Simulation summary

carborundum (space group #186), Sn substituting for Si at the C-core vacancy-type Frank partial dislocation, 4H polytype, b = 1/4[0001], u = ⟨11-20⟩, stacking-fault plane (0001), lowest-energy core model found, linear defect density 1 per 12.3 Å / HSE06 on r2SCAN geometries (remark: the same calculation in r2SCAN missed its lab check in Si) / defect–dislocation interaction energy at defect charge q = 0, with attraction counted as positive 1.41 eV
elemental silicon (space group #227), Ar_i at the core of the undissociated screw dislocation, Burgers vector 1/2⟨110⟩, line along ⟨110⟩, core structure: glide set, reconstructed with a double period, one defect per 15.4 Å of line / HSE06 on r2SCAN geometries (remark: the same calculation in r2SCAN missed its lab check; the core shifts or is rebuilt, so it depends on the defects' spacing) / defect–dislocation interaction energy at defect charge q = 0, with attraction counted as positive 5.41 eV